We ran transition-state theory on r2SCAN+rVV10 on the reaction [C6H6N]* + Mo(cht)(CO)3 → [C6H6N]Mo(cht)(CO)2* + CO (Mo(cht)(CO)3 = tricarbonyl(cycloheptatriene)molybdenum) at a full inhibitor layer of aniline (bound by aniline → C6H6N* + ½ H2; 4.5 per nm²), less one molecule per cell, on bare TiN(100) (1.78 nm² cell, gas at 10 Pa) (remark: not checked against measurements; a spectator ligand has slipped on or left its metal; its electronic state is in doubt; with estimated vibrations) and found that its log₁₀ of the Arrhenius prefactor for the surface reaction starting from the adsorbed state, in s⁻¹, at 250 °C is 10.8.

We ran transition-state theory on r2SCAN+rVV10 on the reaction Ru(acac)2(CO)2 → Ru(acac)(CO)2* + acac* (opening one of the surface's Si-Si bonds; Ru(acac)2(CO)2 = bis(acetylacetonato)dicarbonylruthenium) on Si(100)-(2×1), with one H on each dimer atom (2.36 nm² cell, gas at 10 Pa) (remark: this method missed its lab check on sticking probabilities; a higher saddle may lie on the way; a lower path may exist; the saddle may be that of another motion; with estimated vibrations) and found that its log₁₀ of the Arrhenius prefactor for the surface reaction starting from the adsorbed state, in s⁻¹, at 250 °C is 12.8 and its lg(k/s⁻¹) for the reaction starting from the adsorbed state, 250 °C is -2.5.

When the reaction [C4H9S]* + SiH3(NiPr2) → NiPr2* + [C4H9S]SiH3 (SiH3(NiPr2) = (diisopropylamino)silane) at a full inhibitor layer of butanethiol (bound by BuSH → C4H9S* + ½ H2; 6.1 per nm²), less one molecule per cell, on clean (110) facet of W (10 Pa gas pressure, 1.48 nm² cell) is calculated with transition-state theory on r2SCAN+rVV10 (remark: not checked against measurements; from a constrained structure, not a true saddle; the reference layer relaxed to a lower form; with estimated vibrations), the log₁₀ of the Arrhenius prefactor for the surface reaction starting from the adsorbed state, in s⁻¹, at 250 °C is 12.0 and the lg(k/s⁻¹) for the reaction starting from the adsorbed state, 250 °C is -15.4.

We ran transition-state theory on r2SCAN+rVV10 on the reaction Ru(tmm)(CO)3 → Ru(tmm)(CO)2* + CO* (Ru(tmm)(CO)3 = tricarbonyl(trimethylenemethane)ruthenium) at a full inhibitor layer of 1,3-dimethylimidazol-2-ylidene (bound by IMe → C5H7N2* + ½ H2; 3.4 per nm²), less one molecule per cell, on bare Cu(111) (1.48 nm² cell, gas at 10 Pa) (remark: not checked against measurements; the inhibitors move aside, over an unknown barrier; with estimated vibrations) and found that its log₁₀ of the Arrhenius prefactor for the surface reaction starting from the adsorbed state, in s⁻¹, at 250 °C is 12.6, its lg(k/s⁻¹) for the reaction starting from the adsorbed state, 250 °C is 6.5, its log k_b (base 10, backward reaction, s⁻¹) at 250 °C is 6.8 and its lg(r_f / s⁻¹) per site, reverse reaction excluded, T = 250 °C is -2.4.